Calculated properties

* Mg2Zn2SeTe3 (space group Pmm2), +5.4% shear strain between [001] and [010]: PBE strain energy 5.983 meV/atom, shear stress τ 1.177 GPa
* Nb6WC2N5 (space group P3m1), +1.5% biaxial strain in the (0001) plane: PW91 (remark: doubtful: it includes the strain energy of another functional's geometry) strain energy -3.435 meV/atom
* PbZnTe$_{2}$, 2D form, biaxial strain ε$_{∥}$ = +0.5%: PBE strain energy 0.342 meV/atom, mean normal membrane stress (tension positive) 0.305 N/m
* InGa2AlO6 (space group R3), -1.5% uniaxial strain along [1-100]: PBEsol strain energy 2.005 meV/atom, uniaxial stress σ (positive in tension) -4.020 GPa
* ordered Sn$_{0.5}$Ge$_{0.5}$Se$_{2}$, 2D form, biaxial strain ε$_{∥}$ = +2.4%: PET-OMAD-S (machine-learned potential) strain energy 11.56 meV/atom, mean normal membrane stress (tension positive) 1.819 N/m
* Cu4In3AlO8 (space group C2/m), -0.75% biaxial strain in the (001) plane: PBEsol strain energy 1.250 meV/atom, average in-plane stress (σ$_{xx}$ + σ$_{yy}$)/2 (tensile > 0) -1.888 GPa
* tetragonal ordered Mg$_{0.25}$Zn$_{0.75}$O (space group #115), uniaxial ε_[110] = +4.5%, ε$_{⊥}$ = 0: r2SCAN+rVV10 strain energy 12.66 meV/atom, uniaxial stress σ (positive in tension) 7.619 GPa
* trigonal In$_{3}$NAsSb (space group #156), -0.8% biaxial strain parallel to (0001): LDA (remark: doubtful: it includes the strain energy of another functional's geometry) strain energy -0.385 meV/atom
* rhombohedral ScZnAlO$_{4}$ (space group #160), -1% biaxial strain parallel to (0001): r2SCAN strain energy 2.360 meV/atom, average in-plane stress (σ$_{xx}$ + σ$_{yy}$)/2 (tensile > 0) -3.487 GPa
* Mg5ZnO6 (space group C2/m), -1% biaxial strain in the (001) plane: PET-MAD-S 1.6 (machine-learned potential) strain energy 2.183 meV/atom, average in-plane stress (σ$_{xx}$ + σ$_{yy}$)/2 (tensile > 0) -3.800 GPa
* tetragonal CaCoO$_{2}$ (space group #123), -1% [100] uniaxial strain: PET-OMat-S (machine-learned potential) strain energy 0.299 meV/atom, uniaxial stress σ (positive in tension) -0.862 GPa
* cubic Cs$_{2}$KInI$_{6}$ (space group #225), -2.4% biaxial strain parallel to (001): r2SCAN strain energy 6.112 meV/atom, average in-plane stress (σ$_{xx}$ + σ$_{yy}$)/2 (tensile > 0) -0.865 GPa
* orthorhombic ZrSi$_{2}$O$_{6}$ (space group #21), -2% [010] uniaxial strain: rigid-ion Morse (force field) strain energy 1.239 meV/atom, uniaxial stress σ (positive in tension) -1.070 GPa
* BiVO4 (space group P4/nbm), +2% biaxial strain in the (001) plane, other dimensions held: MACE-MPA-0 (machine-learned potential) strain energy 7.144 meV/atom, average in-plane stress (σ$_{xx}$ + σ$_{yy}$)/2 (tensile > 0) 4.188 GPa
* monoclinic ordered Ba$_{0.5}$Sr$_{0.5}$Cd$_{2}$Si$_{2}$ (space group #8), +2% biaxial strain parallel to (001): PET-OMat-S (machine-learned potential) strain energy 5.612 meV/atom, average in-plane stress (σ$_{xx}$ + σ$_{yy}$)/2 (tensile > 0) 1.859 GPa
* orthorhombic tridymite (silica) (space group #20), under biaxial strain of +2% in the (001) plane, other dimensions fixed: PBE strain energy 2.184 meV/atom, average in-plane stress (σ$_{xx}$ + σ$_{yy}$)/2 (tensile > 0) 1.295 GPa
* Nb2WMo3 (space group Cmm2), -3% biaxial strain in the (001) plane, other dimensions held: SevenNet-l3i5 (machine-learned potential) strain energy 52.23 meV/atom, average in-plane stress (σ$_{xx}$ + σ$_{yy}$)/2 (tensile > 0) -18.17 GPa
* PtPdSe4 (space group P21/c), +2% uniaxial strain along [001], other dimensions held: rev-vdW-DF2 strain energy 4.797 meV/atom, uniaxial stress σ (positive in tension) 3.458 GPa
* monoclinic ordered SnS$_{0.5}$Se$_{0.25}$Te$_{0.25}$ (space group #12), +0.5% biaxial strain parallel to (100): PET-OMat-S (machine-learned potential) strain energy 0.221 meV/atom, average in-plane stress (σ$_{xx}$ + σ$_{yy}$)/2 (tensile > 0) 0.254 GPa
* monoclinic ordered In$_{0.5}$Ga$_{0.5}$P$_{0.5}$As$_{0.5}$ (space group #8), -0.75% biaxial strain parallel to (001): PBEsol+D3 strain energy 0.969 meV/atom, average in-plane stress (σ$_{xx}$ + σ$_{yy}$)/2 (tensile > 0) -0.887 GPa
* orthorhombic SnSi$_{2}$Ge$_{3}$ (space group #44), uniaxial ε_[001] = +1%, ε$_{⊥}$ = 0: optB88-vdW strain energy 0.764 meV/atom, uniaxial stress σ (positive in tension) 0.972 GPa
* ZrSe2 (space group P-3m1), +1% uniaxial strain along [1-100]: GFN1-xTB (tight binding) (remark: doubtful: it relaxed to a cell whose proportions differ from the given one's by over 8%) strain energy 0.542 meV/atom, uniaxial stress σ (positive in tension) 0.702 GPa
* SnSiSSe3, sheet, +2.4% biaxial strain in its plane: r2SCAN+D3(BJ) strain energy 13.36 meV/atom, mean normal membrane stress (tension positive) 2.327 N/m
* monoclinic ordered CoNiGe$_{0.5}$Si$_{1.5}$ (space group #6), +0.8% biaxial strain parallel to (001): GFN1-xTB (tight binding) strain energy 1.252 meV/atom, average in-plane stress (σ$_{xx}$ + σ$_{yy}$)/2 (tensile > 0) 1.423 GPa
* monoclinic Pb$_{3}$ZrTi$_{2}$O$_{9}$ (space group #6), -0.8% [001] uniaxial strain: PBEsol strain energy 0.445 meV/atom, uniaxial stress σ (positive in tension) -1.335 GPa
* rhombohedral Bi$_{2}$FeAlO$_{6}$ (space group #146), under biaxial strain of +2% in the (0001) plane, other dimensions fixed: PET-OMat-S (machine-learned potential) (remark: not the ground state) strain energy 10.26 meV/atom, average in-plane stress (σ$_{xx}$ + σ$_{yy}$)/2 (tensile > 0) 6.398 GPa
* trigonal InAlNSb (space group #156), +2% [0001] uniaxial strain: PET-OMat-S (machine-learned potential) strain energy 3.098 meV/atom, uniaxial stress σ (positive in tension) 2.144 GPa
* AlGaN2 (space group P3m1), -3% biaxial strain in the (11-20) plane, other dimensions held: r2SCAN+rVV10 strain energy 31.91 meV/atom, average in-plane stress (σ$_{xx}$ + σ$_{yy}$)/2 (tensile > 0) -16.59 GPa
* orthorhombic Ga$_{2}$AlN$_{3}$ (space group #44), -1% [010] uniaxial strain: PET-OMat-S (machine-learned potential) strain energy 1.001 meV/atom, uniaxial stress σ (positive in tension) -2.914 GPa
* InGaAl2Se6 (space group R3), +3.38% shear strain between [0001] and [1-100]: PET-OMat-S (machine-learned potential) strain energy 1.450 meV/atom, shear stress τ 0.616 GPa
* monoclinic ordered Ga$_{1.5}$Al$_{0.5}$O$_{3}$ (space group #8), +1% [010] uniaxial strain: PET-MAD-S 1.6+D3(BJ) (machine-learned potential) strain energy 0.894 meV/atom, uniaxial stress σ (positive in tension) 2.857 GPa
* ordered AlSe$_{0.5}$S$_{0.5}$, 2D form, biaxial strain ε$_{∥}$ = +2%: LDA strain energy 7.137 meV/atom, mean normal membrane stress (tension positive) 1.960 N/m